{"compound": "Ba₂CmF₈", "space_group": "C2/m", "method": "r2SCAN", "electron effective mass along the b axis [m_e]": 4.3, "electron effective mass along a direction 2° from [001] [m_e]": 6.2}
{"compound": "CuS₂Br", "space_group": "P2₁/c", "method": "r2SCAN+rVV10", "electron effective mass along the b axis [m_e]": 0.81, "electron mass 6° off the [101̄] direction [m_e]": 2.7, "electron mass 24° off the [101] direction [m_e]": 3.3}
{"compound": "SrAu₂(SO₄)₄", "space_group": "C2/m", "method": "r2SCAN", "electron mass 16° off the [101] direction [m_e]": 12, "electron effective mass along the b axis [m_e]": 18}
{"compound": "uranium oxytribromide (UOBr₃)", "space_group": "C2/m", "method": "r2SCAN+rVV10", "electron effective mass along the b axis [m_e]": 3.1}
{"compound": "RbAs₂F₇", "space_group": "P1", "method": "r2SCAN", "electron mass 5° off the a-axis [m_e]": 1.4, "effective mass of electrons (14° from the normal to the a–c plane) [m_e]": 3.9}
{"compound": "La₁₁V₁₂O₃₆", "space_group": "P1", "method": "r2SCAN+U", "effective mass of electrons along the crystallographic a axis [m_e]": 1.7}
{"compound": "Cs₃Tb₃NpS₈", "space_group": "R3̄m", "method": "r2SCAN+rVV10", "effective mass of electrons in the (001) plane [m_e]": 2.6}
{"compound": "La₅Rh₂O₁₂", "space_group": "C2/m", "method": "r2SCAN", "electron mass 4° off the a-axis [m_e]": 19, "electron effective mass along the b axis [m_e]": 41}
{"compound": "SrSc₄Si₅O₁₇", "space_group": "P2₁/m", "method": "r2SCAN", "electron mass 4° off the a-axis [m_e]": 2.6, "m_e* at 4° from the ab-plane normal [m_e]": 4.8}
{"compound": "CsCdP₃O₉", "space_group": "Pnma", "method": "r2SCAN", "electron effective mass along the b axis [m_e]": 0.51, "electron effective mass along the c axis [m_e]": 0.52, "effective mass of electrons along the crystallographic a axis [m_e]": 0.57}
{"compound": "RbBiOsO₆", "space_group": "P312", "method": "r2SCAN", "effective mass of electrons in the (001) plane [m_e]": 2.0, "electron effective mass along the c axis [m_e]": 24}
{"compound": "CsK2SrCl5", "space_group": "Immm", "method": "r2SCAN+rVV10", "electron effective mass along the c axis [m_e]": 0.46, "effective mass of electrons along the crystallographic a axis [m_e]": 0.46, "electron effective mass along the b axis [m_e]": 0.50}
{"compound": "6H-perovskite Ba₃GdRu₂O₉", "method": "r2SCAN", "effective mass of electrons in the (001) plane [m_e]": 2.1, "electron effective mass along the c axis [m_e]": 1.1}
{"compound": "LuSAt", "space_group": "Pmmn", "method": "r2SCAN+rVV10", "effective mass of electrons along the crystallographic a axis [m_e]": 0.58, "electron effective mass along the b axis [m_e]": 1.0, "electron effective mass along the c axis [m_e]": 3.2}
{"compound": "Li3NpO4", "space_group": "I4/mmm", "method": "r2SCAN", "effective mass of electrons in the (001) plane [m_e]": 3.3}
{"compound": "Cs₂Ga₃(As₃O₁₀)(AsO₄)₂", "space_group": "C2/c", "method": "r2SCAN", "electron effective mass along a direction 5° from [001] [m_e]": 0.41, "electron mass transverse to that direction [m_e]": 0.53}
{"compound": "BaLuF5", "space_group": "C2/c", "method": "r2SCAN", "electron effective mass along the b axis [m_e]": 0.56, "electron mass 16° off the a-axis [m_e]": 0.60, "m_e* at 16° from the ab-plane normal [m_e]": 0.63}
{"compound": "VN₃S₂Cl₂", "space_group": "P1̄", "method": "r2SCAN+rVV10", "electron mass 24° off the a-axis [m_e]": 4.4, "electron mass 12° off the [101] direction [m_e]": 16, "effective mass of electrons (10° from the normal to the a–c plane) [m_e]": 27}
{"compound": "BaCr2AsO10", "space_group": "P-1", "method": "r2SCAN", "electron mass 21° off the [111̄] direction [m_e]": 8.3, "m_e* at 19° from the ab-plane normal [m_e]": 14, "electron mass 20° off the [11̄1̄] direction [m_e]": 31}
{"compound": "Rb₃Bi₂InS₆", "space_group": "C2/m", "method": "r2SCAN+rVV10", "effective mass of electrons along the crystallographic a axis [m_e]": 0.23, "electron effective mass along the b axis [m_e]": 0.24, "effective mass of electrons along the ab-plane normal [m_e]": 5.2}
{"compound": "AcHgIO₆", "space_group": "P312", "method": "r2SCAN", "effective mass of electrons in the (001) plane [m_e]": 0.43, "electron effective mass along the c axis [m_e]": 0.50}
{"compound": "indium metaphosphate (InP₃O₉)", "space_group": "Cc", "method": "r2SCAN", "electron mass 17° off the a-axis [m_e]": 0.57, "m_e* at 17° from the ab-plane normal [m_e]": 0.62, "electron effective mass along the b axis [m_e]": 0.63}
{"compound": "TlMnSnBr₅", "space_group": "C2/c", "method": "r2SCAN+U+rVV10", "electron effective mass along the b axis [m_e]": 0.84, "effective mass of conduction electrons along a direction inclined 15° to the reciprocal lattice vector a* [m_e]": 0.86, "electron effective mass along a direction 15° from [001] [m_e]": 2.5}
{"compound": "Sr₃TiNb₄O₁₅", "space_group": "Pc", "method": "r2SCAN", "effective mass of electrons along the crystallographic a axis [m_e]": 0.47, "electron effective mass along the b axis [m_e]": 6.2, "electron effective mass along the c axis [m_e]": 7.1}
{"compound": "Cu₃Nb₂O₈", "space_group": "P1̄", "method": "r2SCAN", "effective mass of conduction electrons along a direction inclined 24° to the reciprocal lattice vector a* [m_e]": 1.5, "effective mass of electrons (29° from the normal to the a–c plane) [m_e]": 3.1, "electron effective mass along a direction 26° from [001] [m_e]": 33}
{"compound": "Sr₂CdAs₂", "space_group": "Cmc2₁", "method": "r2SCAN+rVV10", "electron effective mass along the b axis [m_e]": 0.13, "electron effective mass along the c axis [m_e]": 0.14, "effective mass of electrons along the crystallographic a axis [m_e]": 0.18}
{"compound": "Ho₂NiB₄O₁₀", "space_group": "P2₁/c", "method": "r2SCAN+U", "electron mass 26° off the [101] direction [m_e]": 46}
{"compound": "GaGeCl", "space_group": "Cmcm", "method": "r2SCAN+rVV10", "effective mass of electrons along the crystallographic a axis [m_e]": 0.078, "electron effective mass along the c axis [m_e]": 0.32, "electron effective mass along the b axis [m_e]": 1.4}
{"compound": "Sr2ScWO6", "space_group": "R-3", "method": "r2SCAN+U", "effective mass of electrons in the (001) plane [m_e]": 0.97, "electron effective mass along the c axis [m_e]": 0.80}
{"compound": "Ca₂PbNpO₆", "space_group": "R3", "method": "r2SCAN", "electron effective mass along the c axis [m_e]": 30}
{"compound": "C₉H₁₀ClNO₃", "space_group": "Cc", "method": "r2SCAN+rVV10", "electron effective mass along the b axis [m_e]": 1.5, "electron mass 12° off the [101] direction [m_e]": 2.0, "electron mass 7° off the [101̄] direction [m_e]": 16}
{"compound": "Li2AgNiF6", "space_group": "P1", "method": "r2SCAN+U", "electron effective mass along a direction 4° from [001] [m_e]": 1.7, "electron mass 12° off the a-axis [m_e]": 5.1}